Simulation summary

sinoite (disilicon dinitride oxide), C_N-C_N complex, lowest formation energy configuration for each q by HSE06 hybrid DFT (remark: not checked against measurements) → defect relaxation volume for q = 0 9.8 Å^3
layered hexagonal (held flat) AlN with Mg on 12.5% of the cation sites and Zr on 12.5% of the cation sites, with the dopants filling adjacent basal planes in turn, relaxed lattice, Al₃₆Mg₆Zr₆N₄₈ simulation cell by r2SCAN meta-GGA (remark: not checked against measurements) → relative energy with respect to the wurtzite phase 179.0 meV per formula unit
amorphous In-Ga-Zn oxide (In:Ga:Zn = 3:1:1), Ga atom (bonded to 4 O; 3.19 Å from the defect) at interstitial H (charge -1; as H on metal; nearest metals In at 1.8 Å, In at 2.0 Å, Ga at 3.2 Å, Zn at 3.3 Å and Ga at 3.5 Å) by LAK on r2SCAN geometries (remark: such values missed their lab check; a learned potential made the glass; usually not the lowest form at this charge) → nuclear quadrupole coupling constant C_Q of ⁷¹Ga 15.7 MHz
added oxygen atom in amorphous Mo₃₆Si₁₈N₄₆, one cell, TS of the lowest-barrier percolation pathway, neighbors Si–1.77 Å, Mo–2.04/2.14/2.37/2.51/2.61 Å, ZPE neglected by RPBE on rescaled r2SCAN geometries (remark: not checked against measurements; a most stable site has a host atom moved to another place, and a lower one may have been missed; for H in metallic glasses such barriers are mostly above the measured ones; a learned potential made the glass) → Ea for diffusion 3.19 eV
pristine Ag(111) surface, reaction WCl5 → WCl4* + Cl* (dissociative adsorption), 1.15 nm² surface cell by transition-state theory on rev-vdW-DF2//r2SCAN+rVV10 (remark: r2SCAN+rVV10 missed its lab check on barriers) → common logarithm of the rate constant in s⁻¹ for the adsorbed reactant to cross the barrier at 100 °C 6.8, common logarithm of the rate constant in s⁻¹ for the adsorbed reactant to cross the barrier at 200 °C 8.0, common logarithm of the rate constant in s⁻¹ for the adsorbed reactant to cross the barrier at 300 °C 8.8, common logarithm of the rate constant in s⁻¹ for the adsorbed reactant to cross the barrier at 400 °C 9.4
silanol-terminated SiO₂(101) in the α-cristobalite structure, αOH = 4.9 OH/nm² (single silanols only), reaction O-H* + O-ZrCl3* → (O)2ZrCl2* + HCl (later ligand exchange; following O-H* + ZrCl4 → O-ZrCl3* + HCl; the grafted Zr is bonded to one O and one OH of the surface), 1.63 nm² surface cell by RPBE//r2SCAN+rVV10 (remark: not checked against measurements) → overall reaction energy, products separated 0.24 eV, E_rxn, adsorbed final state, no desorption 0.37 eV, energy required to desorb the gaseous product -0.13 eV
Nb at the Cu Σ11 (113) symmetric tilt GB with [11̄0] tilt axis (fcc), 1 solute atom per 0.85 nm² by DFT (PBEsol) (remark: only its sign in r2SCAN was checked against measurements) → Rice-Wang change in cleavage work per impurity atom (negative when embrittling), impurity left in place on cleavage 1.02 eV
bare Si0.5Ge0.5(100), with buckled dimers (p(2×2)), one impact of a neutral 50 eV Ar atom, incident at 75° from the normal, on a line that passes 1.37 Å from Ge 1.4 Å below the top and 1.78 Å from Si 0.9 Å below the top, slab at 0 K by r2SCAN molecular dynamics (remark: not checked against measurements; one trajectory, not a mean) → angle of reflection θr of Ar relative to the normal 72 deg, deflection angle of the reflected Ar from its incoming direction 33 deg
wurtzite gallium nitride, Fe_Ga-F_N complex, charge +1, spin 2, about Cs symmetry, nucleus: Ga with 4 N at 1.91 to 1.96 Å, 3.22 Å from the atom with the most spin, mean of 2 alike by r2SCAN on HSE06 geometries (remark: the isotropic part lacks core polarization; in a test radical the isotropic part was over 25% off the all-electron value) → Fermi contact term for ⁶⁹Ga 17.3 MHz, ⁶⁹Ga anisotropic hyperfine parameter b (A∥ = a + 2b) 1.21 MHz
amorphous InGaZnO_x (In/Ga/Zn molar ratio 3/1/2), O atom (bonded to 2 In and 2 Zn; 3.78 Å from the defect) at interstitial H (charge -1; as a hydroxyl; nearest metals Zn at 2.4 Å, Zn at 2.5 Å, Ga at 2.9 Å, Ga at 3.2 Å and In at 3.3 Å) by HSE06 on r2SCAN geometries (remark: such values missed their lab check; a learned potential made the glass; it may ionize in a larger cell; metals trap two of the electrons, and in HSE06 such forms are almost never as stable as charge +1; includes a lasting rearrangement of the glass) → ¹⁷O quadrupolar coupling constant C_Q -1.74 MHz
alpha-SnO (P4/nmm), F on O's site next to N on O's site, charge 0, C2 symmetry, local vibrational mode: the only one by r2SCAN meta-GGA (remark: its lab check passed, but had no case like this) → harmonic ¹⁴N → ¹⁵N isotope shift for the defect N atom -13.2 cm^-1
TaN(100) (cubic, clean, distorted), C atom (bonded to 3 H and Si; one of 3 alike) of intact adsorbed SiHMe3, adsorbed at an areal density of 0.65/nm² by PBEsol ΔSCF on r2SCAN+rVV10 geometries (remark: not checked against measurements; the thin slab distorts; the surface is metastable, as it has a lower form; the slab is probably too thin, so it may be 0.4 eV off; at best metastable, as a reacted form is lower; the hole is probably overscreened in this small cell) → core-level C 1s binding-energy shift (relative to C bonded to 3 H and Si in gaseous SiHMe3, after adding the adsorbate-free surface's work function) -1.15 eV
amorphous oxide of In and Zn in the atomic ratio 1:2, In atom (bonded to 6 O at 2.06 to 2.46 Å), no defects, quench #7 by LAK on r2SCAN geometries (remark: such values missed their lab check, which had only other elements; a learned potential made the glass) → ¹¹⁵In nuclear quadrupole coupling constant (C_Q) -268 MHz
α-alumina (R3̄c, rhombohedral), Moᵢ center, total spin moment of 1 μB in the +5 charge state and 2 μB in the +4 charge state by HSE06 hybrid DFT (remark: the same atoms are lower as another defect; an unsure charge correction) → (5+/4+) charge transition level above the VBM 0.51 eV, (5+/4+) charge transition level below the CBM 7.60 eV
m-zirconia, Sr_Zr-C_O complex, charge -1, spin 1/2, on the O site with 3 Zr at a mean 2.09 Å, about C1 symmetry, nucleus: Zr with 6 O at 2.04 to 2.32 Å and 1 C at 2.27 Å, 2.27 Å from the atom with the most spin by r2SCAN on HSE06 geometries (remark: the isotropic part is numerically unsure by about 3 MHz; the isotropic part lacks core polarization; in a test radical the isotropic part was over 25% off the all-electron value) → ⁹¹Zr Fermi contact term A_iso 15.9 MHz
substitutional Zn_Cu at the coincidence boundary between θ-CuAl₂ (001) with Al termination and TiN (001), 1 solute per 0.72 nm², 1:4 surface unit cell match, twist angle 0°, TiN strain 0.3% and 0.3% by DFT (PBEsol) (remark: not checked against measurements; an idealized interface, with no sites tried inside the TiN) → energy change on moving the solute from a substitutional site in bulk CuAl₂ to the most stable segregation site 0.17 eV